DFT results

[DD-PBE0 + transition-state theory with r2SCAN prefactors] hydrogen interstitial defect in amorphous In-Ga-Zn oxide of metal composition In:Ga:Zn = 1:4:1, 174-atom sample no. 7 (remark: a learned potential made the glass; the activation energy is too high, to judge by measurements): log10 of the diffusivity's Arrhenius prefactor in cm²/s (charge +1, 100 to 400 °C) = -2.0
[DFT (PBEsol)] B diffusion along the Σ5 (001) twist grain boundary in fcc Ir (remark: the same calculation in r2SCAN missed its lab check; may depend on the cell's width): activation energy including any defect formation (along [310]) = 1.72 eV, activation energy in the easiest direction minus the bulk's = -0.78 eV, activation energy in the easiest direction minus the bulk's, plus the segregation energy = -2.27 eV
[transition-state theory on RPBE//r2SCAN+rVV10] hydroxylated monoclinic HfO2(-111), with 2.3 terminal OH and 2.3 bridging OH per nm², reaction O-H* + SiBr4 → O-SiBr3* + HBr (first ligand exchange), 1.31 nm² cell (remark: r2SCAN+rVV10 missed its lab check on barriers; a higher saddle may lie on the way; a lower path may exist): log10 of the rate of crossing the barrier in s⁻¹ (from the gas at 1 Torr, per free site, 300 °C) = -14.1, log10 of the rate of crossing the barrier in s⁻¹ (from the gas at 1 Torr, per free site, 400 °C) = -11.9
[ωB97M-V/SMD//B3LYP-D4] breaking of the Si-N bond in a cluster model of SiCN, SiF3-NHSi(CH3)3, on reaction with OH⁻ in the aqueous phase, 3 further explicit waters, etchant at 1 mol/L, an alternative to the lowest path found, associative path (remark: this method missed its lab check; ωB97M-V's Si-N barriers are far below those from measured etch rates): Gibbs energy barrier at 25 °C (largest rise from the reactants or any minimum reached first) = 63.2 kJ/mol
[r2SCAN + T-matrix and Boltzmann transport] rutile tin dioxide [P4_2/mnm, No. 136], Li at an interstitial site, charge +1, no free-carrier scattering, 1e20 defects/cm³ (remark: this method missed its lab check on dopants that give free carriers; the defect's scattering is probably a little low): mean phonon-defect scattering rate from the force-constant change alone (1.5 THz) = 0.74 ns⁻¹, mean phonon-defect scattering rate from the force-constant change alone (2 THz) = 2.9 ns⁻¹, mean phonon-defect scattering rate from the force-constant change alone (3 THz) = 33 ns⁻¹, mean phonon-defect scattering rate from the force-constant change alone (4 THz) = 27 ns⁻¹, mean phonon-defect scattering rate from the force-constant change alone (6 THz) = 42 ns⁻¹, mean phonon-defect scattering rate from the force-constant change alone (8 THz) = 65 ns⁻¹
[r2SCAN+rVV10] a-Ta2O5 with OH coverage of 4.7 nm⁻², N atom (in C8H19N2Ta; bonded to C and Ta) of the adsorbed product of the step O-H* + O-Ta(NtBu)(NEt2)2* → (O)2Ta(NtBu)(NEt2)* + HNEt2 (earlier: Ta(NtBu)(NEt2)3 binds at O-H and loses NEt2 as HNEt2), coverage 0.79 per nm² (remark: one small patch, and a learned potential made the glass; the surface is metastable, as it has a lower form; the product may have lower forms): bond length N-C = 1.44 Å, bond length N-Ta = 1.76 Å, height above the adsorbate-free surface's top heavy atom = 0.7 Å
[r2SCAN+rVV10] Cl-covered Ge(110), reaction GeCl2(g) + Cl* → GeCl3* (insertion in a surface bond) at a surface Ge atom, 1.36 nm² cell (remark: not checked against measurements; includes the strain of a crowded layer): activation barrier (from the adsorbed state) = 1.09 eV, transition-state energy (relative to the separated reactants) = 0.64 eV, reverse barrier = 0.12 eV, overall barrier (largest rise from any state to a later one) = 1.09 eV
[r2SCAN+rVV10] vacancy-compensated Sc-doped HfO2 in the antipolar Pbca structure, 6.25% Sc on cation sites, 1.56% V_O on O sites, clamped to the polar phase's (001) plane at +2% biaxial strain, in its own lowest orientation, one quasi-random Hf30Sc2O63 cell (remark: not checked against measurements): shortest edge of the pseudocubic cell = 4.922 Å, middle edge of the pseudocubic cell = 5.119 Å, longest edge of the pseudocubic cell = 5.329 Å
[PBEsol on HSE06 geometries] c-indium oxide, substitutional vanadium on the In site, charge +1, spin 1/2, on the In site with 6 O at a mean 2.19 Å, about C2 symmetry, nucleus: V with 6 O at 1.88 to 2.19 Å, part of the defect and with the most spin (remark: not checked against measurements): quadrupole coupling eQVzz/h of ⁵¹V = -2.88 MHz
[BEEF-vdW on rev-vdW-DF2 geometries] bare (0001)-oriented cobalt surface, ordered monolayer of the phosphonic acid C18H39O3P (R-PO(OH)2 → RPO3* + H2, R = octadecyl), 3.17 molecules per nm², 1 per cell (remark: not checked against measurements): reaction energy per molecule (from the uncoated surface and the gas, negative if favourable) = -1.65 eV, work function of the uncoated surface = 5.14 eV
[rev-vdW-DF2 on r2SCAN+rVV10 geometries] fluorosilicate glass (SiOF) with 7 atomic percent fluorine (model composition Si36F8O68), reaction Si-O + HBr → Si-Br + H-O of one molecule with one Si-O bond, at one 1.62 Å bond picked as typical, with the attacked Si bonded to 4 O, and the leaving O to 2 Si at an angle of 150° to the bond (remark: barely checked against measurements; the glass is a bond-switching model; probably about 0.2 eV too low, to judge by coupled cluster on molecules): transition-state energy (relative to the free gas and the empty glass) = 1.57 eV, activation barrier (from the molecule's lowest state beside the bond) = 1.65 eV
[HSE06 on r2SCAN geometries] gallium zinc oxide (amorphous, 1 Ga per 1 Zn), Ga atom (bonded to 4 O at 1.83 to 1.96 Å), defect-free, quenched sample 5 (remark: such values missed their lab check; a learned potential made the glass): quadrupole coupling C_Q of ⁷¹Ga = -22.2 MHz
[HSE06//r2SCAN+rVV10] α-quartz SiO2(0001) with 9.7 geminal silanols per nm², after replacing 6.3 OH per nm² by Cl, 1.44 nm² cell (remark: a rebuilt layer, which a real surface needn't reach): highest occupied level of the slab's upper half (relative to vacuum) = -9.06 eV, lowest unoccupied level of the slab's upper half (relative to vacuum) = -1.39 eV
[PBEsol on HSE06 geometries] monoclinic zirconia [P2_1/c, No. 14], pair made of substitutional La on the Zr site and substitutional Si on the Zr site, charge 0, spin 1/2, about C1 symmetry, nucleus: Si with 4 O at 1.63 to 1.69 Å, part of the defect, 3.07 Å from the atom with the most spin (remark: a lower, rearranged state exists): net spin on the atom (in its Voronoi cell) = 0.000 electrons
[one-shot HSE06 on r2SCAN+rVV10 orbitals and geometries] a free-standing (110) film of 6 cation layers cut from rutile (P42/mnm) TiO2, 2×1 cell, bare, doped with 1 N for O and 1 F for O per 38 Å² cell, dopants in the middle layers (remark: not checked against measurements; one-shot gaps come out too wide in this compound; the k-mesh can miss a band edge): electron affinity (face with the higher vacuum level) = 4.49 eV, electron affinity (face with the lower vacuum level) = 4.35 eV, computed band gap (counting any surface states) = 3.68 eV
[PBEsol ΔSCF on r2SCAN+rVV10 geometries] a-Al2O3 with OH coverage of 7.2 nm⁻², C atom (bonded to O and 2 C; one of 2 alike) of intact adsorbed acetylacetone (enol), coverage 0.90 per nm² (remark: not checked against measurements; one small patch, and a learned potential made the glass; the surface is metastable, as it has a lower form; less sure, as electrons probably drifted into a level that the hole pulls down): core-level C 1s binding-energy shift (relative to C bonded to O and 2 C in gaseous Hacac, C-O 1.25 Å, C-C 1.43 to 1.50 Å) = 0.07 eV